DFT results

Compound & Symmetry & System & Functional & Remark & Result \\
\hline
Cu$_{2}$Pd$_{3}$V & - & thin film exposing the (101) face, ~13 Å slab cut parallel to {301} of the tetragonal parent structure, with Au occupying the outermost Cu sites & r2SCAN meta-GGA & - & computed energy gap 0.00 eV \\
InAu$_{3}$Sc$_{4}$ & C2/m, #12 & - & DFT (PBEsol) & - & computed energy gap 0.00 eV \\
Fe$_{3}$N$_{2}$ & Pnma, #62 & (001) facet, film thickness 22.0 Å & MGGAC & - & net magnetic moment μ 1.72 μB per atom \\
BaSrVO4 & Cmcm & - & r2SCAN meta-GGA & - & density of electronic states g(E) within roughly 0.4 eV on either side of the Fermi level 0.278 states/eV per atom; spin polarization P close to the Fermi level 95.70 %; max. atomic spin moment m$_{s}$ 1.005 Bohr magnetons; enthalpy of mixing ΔH$_{mix}$ from the I4/mmm end members Sr$_{2}$VO$_{4}$ and Ba$_{2}$VO$_{4}$ 20.84 meV/atom \\
ordered Cd$_{0.5}$Zn$_{0.5}$S & Cm, #8 & (010) facet, film thickness 5.9 Å & PBEsol+D3 & - & computed lowest direct bandgap 2.233 eV \\
Li$_{2}$RbSbBr$_{6}$ & R-3, #148 & - & HSE06 hybrid DFT & - & electron effective mass m* 0.76 m_e \\
AuCs$_{2}$Sb & Cmcm, #63 & tellurium-for-antimony substitution, 1 in every 8 substituted & HSE06 hybrid DFT & - & computed widest DOS gap near the Fermi level E$_{F}$ 1.141 eV; computed highest occupied to lowest unoccupied eigenvalue gap 0.000 eV \\
Fe4Al3 & I4/mmm & - & r2SCAN-L & - & density of electronic states g(E) within roughly 0.2 eV on either side of the Fermi level 0.439 states/eV per atom; spin polarization P close to the Fermi level 1.92 %; max. atomic spin moment m$_{s}$ 2.433 Bohr magnetons \\
AuOCl & R-3, #148 & phosphorus-for-oxygen substitution, 1 in every 12 substituted & N12 & - & net magnetic moment of the simulation cell (spin only) 1 Bohr magnetons; max. atomic spin moment m$_{s}$ 0.239 Bohr magnetons \\
SnGa$_{3}$Zn$_{4}$La$_{2}$ & P-4m2, #115 & neutral boron interstitial, 30-atom supercell, elemental reference states & r2SCAN+SOC & doubtful: it includes the strain energy of another functional's geometry & E$_{f}$ 2.79 eV \\
TaZr$_{2}$Se$_{6}$ & C2/m, #12 & 2D sheet, 2 layers thick & r2SCAN meta-GGA & - & vacuum work function 5.07 eV \\
As2Se5 & Fdd2 & I substituting for Se (next to 1 As and 1 Se), 1 in 20 & DFT (PBEsol) & - & ⟨d⟩ from the doped site to its 2 NNs 2.981 Å; relative change in volume per atom -0.494 % \\